When Li2CuBr4 (lithium copper bromide) in C2/m is calculated with r2SCAN+U, the average partial charge on lithium by Bader partitioning is 0.91 e, the average partial charge on copper by Bader partitioning is 0.83 e and the average partial charge on bromine by Bader partitioning is -0.66 e.
We ran r2SCAN+rVV10 on La6Sb2PSe3 in C2/m and found that its average partial charge on lanthanum by Bader partitioning is 1.59 e, its average partial charge on antimony by Bader partitioning is -1.65 e, its average partial charge on phosphorus by Bader partitioning is -1.89 e and its average partial charge on selenium by Bader partitioning is -1.45 e.